Mg2PtTe2I4 (No. 164) was studied in vdW-DF3-opt2, where its total magnetic moment per atom equals 0.00 Bohr magnetons per atom.
LiSnAsTe (No. 29) was studied in r2SCAN meta-GGA, where its total magnetic moment per atom equals 0.00 Bohr magnetons per atom.
Ta3W2NiSi3 (No. 38) was studied in r2SCAN meta-GGA, where its total magnetic moment per atom equals 0.00 Bohr magnetons per atom.
KBi2Te4 (No. 123) was studied in vdW-DF-cx, where its total magnetic moment per atom equals 0.00 Bohr magnetons per atom.
Within r2SCAN meta-GGA, YCdGe (No. 139) is found to have a total magnetic moment per atom of 0.00 Bohr magnetons per atom.
HgZn4Cl6 (P2221) was studied in r2SCAN+rVV10, where its total magnetic moment per atom equals 0.00 Bohr magnetons per atom.
YAcNb2O8 (I-4) was studied in r2SCAN+rVV10, where its total magnetic moment per atom equals 0.00 Bohr magnetons per atom.
Within r2SCAN meta-GGA, TaMo2N (No. 129) is found to have a total magnetic moment per atom of 0.00 Bohr magnetons per atom.
PdPb2 (No. 140) was studied in r2SCAN meta-GGA, where its total magnetic moment per atom equals 0.00 Bohr magnetons per atom.
KNa2BN2 (No. 139) was studied in r2SCAN+rVV10, where its total magnetic moment per atom equals 0.00 Bohr magnetons per atom.
schafarzikite-type MgSb2O4 was studied in r2SCAN+rVV10, where its total magnetic moment per atom equals 0.00 Bohr magnetons per atom.
Within r2SCAN+rVV10, Lu4RhI5 (No. 12) is found to have a total magnetic moment per atom of 0.00 Bohr magnetons per atom.